Computed values

CoCuNiTi(110) slab (#99), d_slab = 4.2 Å
functional: PBEsol
surface energy: 2.04 J/m2

AlS9Ti8 (#160), two dopants in close proximity
functional: PET-OMat-S (machine-learned potential)
interaction energy of the pair (negative for attraction): -0.032 eV

Al2Ga3N2P2Sb (#8)
functional: PBEsol
formation energy: -0.36 eV/atom

HInS (#2), neutral lithium at an interstitial site (Li_i), relative to the pure elements, supercell of 24 atoms
functional: vdW-DF-cx
remark: doubtful: it includes the strain energy of another functional's geometry
formation energy: -0.72 eV

ordered Mg0.2Cd0.4Hg0.4Se(100) slab (#119), d_slab = 4.3 Å
functional: PBEsol
ionization potential: 5.54 eV

MnN(110) slab (#87), d_slab = 10.5 Å
functional: PBEsol
work function: 5.41 eV

AgHfMgZr(110) slab (#99), d_slab = 11.1 Å
functional: mTASK
density of states within about 0.2 eV of the Fermi level: 0.649 states/eV per atom

InSnSr2 (#11)
functional: MACE-MPA-0 (machine-learned potential)
formation energy: -0.58 eV/atom

Cu3InO2(110) slab (#64), d_slab = 6.9 Å
functional: HSE06
remark: doubtful: it includes the strain energy of another functional's geometry
surface energy: 0.53 J/m2

ordered K0.5Rb0.5Co2Se2 (#65)
functional: PBEsol
volume: 19.3 Å³/atom

AgCuSr, (11-20) film, ~11 Å thick, outermost Ag replaced by Pd
functional: PBEsol
work function: 3.28 eV

NiSbTe(001) slab (#198), d_slab = 9.4 Å
functional: SevenNet-0 (machine-learned potential)
surface energy: 0.30 J/m2